Simulation summary

formula; space group; functional; remark; ΔE_mix vs. I4/mmm PtB and I4/mmm RhB [meV/atom]
PtRhB2; F222, no. 22; r2SCAN; doubtful: the cell and its end members may not have kept one structure; -8.396